Computed values

Q: What does PBEsol on HSE06 geometries give for the F<sub>O</sub>–Y<sub>Ge</sub> pair in α-quartz germanium oxide [P3<sub>1</sub>21] (charge -1, spin 1/2, about C1 symmetry, nucleus: F with 1 Y at 2.16 Å and 1 Ge at 2.17 Å, part of the defect, 2.17 Å from the atom with the most spin) (remark: this charge is never the stable one; in a test radical the isotropic part was over 25% off the all-electron value)?
A: The isotropic ¹⁹F hyperfine coupling constant is 478 MHz and the anisotropic ¹⁹F hyperfine constant b (A∥ = a + 2b) is 198 MHz.

Task: estimate the B3LYP-D4/C-PCM result for the second transition state in the aqueous oxidation of the Si-Si bond of SiH2(OH)-SiH3 (a cluster model of silicon) by peracetic acid with HF (3 further explicit waters, etchant at 1 mol/L, its parts already together, multistep oxidation; at this point: Si-O forms, Si-Si breaks, O-O breaks and 3 H transfers).
Answer: d(Si–Si) for the bond to the leaving group 2.416 Å and imaginary-mode frequency ν<sub>i</sub> (magnitude) 398 cm⁻¹

Task: estimate the ωB97M-V//ωB97X-D3(BJ) result for the reactant complex for gas-phase oxidative addition of Cl2 to RhCl(CO) to give RhCl3(CO) (spin triplet) (remark: not checked against measurements).
Answer: ΔH(298 K) relative to separated reactants -29.7 kJ/mol

Q: What does r2SCAN+rVV10 give for the reaction HBr(g) → HBr(surface, split or whole) on initially bare GaN(10-10), after adsorbing 9.1 HBr per nm² (0.99 nm² cell) (remark: not checked against measurements; a rebuilt layer, which a real surface needn't reach)?
A: The coverage-averaged reaction energy, 0 → this coverage is -2.26 eV and the average ΔE of reaction over the coverage range from 6.1 per nm² to the present coverage is -0.79 eV.